DFT results

formula; system; theory; remark; thermodynamic transition level (+1/-3) relative to the valence band maximum, uniaxial stress along [100] giving +1% strain, energetically preferred orientation [eV]
rhombohedral perovskite lanthanum aluminate; lanthanum vacancy next to a substitutional nitrogen impurity at the oxygen site, most stable configuration of each charge state; HSE06; "rough, as the host's stress is far from linear; the supercell may bias an open shell's anisotropy; its two charges lie on unlike sites or axes; it may have changed its form; not checked against measurements"; 2.001